According to r2SCAN+rVV10, Pa-3 ZnSe2(110) on R-3m RbHoO2(0001) has a work of separation of 0.45 J/m², a shortest distance across of 3.31 Å and an interface dipole of 3.66 eV.
According to r2SCAN+rVV10, P2₁/c La₂SiO₅ (010)/Fm3̄m HfN (100) (remark: carriers leaked into the film; this method missed its lab check) has an electronic permittivity of the film along the normal of 3.66.
According to r2SCAN, a ScRu/AlGaAs₂ (001) Schottky junction has an interface energy of -0.29 J/m².
According to r2SCAN+rVV10, Cr (110) on SrO (001) (rock salt structure) has a spacing of 2.72 Å.
At the r2SCAN+rVV10 with HSE06 band edges level, Cr (110) on KCl (110) (rock salt structure) shows an electron barrier of 1.66 eV.
According to r2SCAN+rVV10 with HSE06 band edges, P42/mnm SnO2(100) on P-3m1 CaZn2P2(10-11) has a valence offset (film less substrate) of -3.47 eV and a conduction offset (film less substrate) of -2.12 eV.
According to r2SCAN+rVV10 with HSE06 band edges, P6₃mc ZnO (101̄0) grown on I4₁/amd GdVO₄ (110) (remark: 4f levels left out) has a valence offset (film less substrate) of 0.85 eV and a conduction offset (film less substrate) of -1.09 eV.
According to r2SCAN+rVV10 with HSE06 band edges, Pm-3m HfIr3(100) on Fm-3m LaP(100) (remark: this method failed a lab check: a barrier's change between two metals on one substrate) has an electron barrier of -0.47 eV and a hole barrier of 0.54 eV.
At the r2SCAN level, Pt-for-Ti substitution at the TiSi₂(010)/Si(001) interface, TiSi₂ in the C54 phase (0.67×10¹⁴ atoms/cm²) (remark: another sort of site lies lower; the contact is strongly strained; an idealized interface; this method failed its lab check) shows a segregation energy (from the interior of C54-TiSi2) of -0.95 eV.
At the r2SCAN+rVV10 with HSE06 band edges level, P4/nmm BaHCl(101) on R-3m RbTbS2(10-14) (remark: 4f levels left out) shows a valence offset (film less substrate) of -0.67 eV and a conduction offset (film less substrate) of 0.64 eV.
At the r2SCAN+rVV10 level, Cc Cu2SnS3(010) on Pnma Sb2S3(100) shows a work of separation of 0.40 J/m², a shortest distance across of 2.29 Å and an interface dipole of 0.30 eV.
At the r2SCAN+rVV10 with HSE06 band edges level, P2₁/c La₂SiO₅ (010) grown on C2/c Y₂GeO₅ (201̄) shows a valence offset (film less substrate) of 0.46 eV and a conduction offset (film less substrate) of 0.84 eV.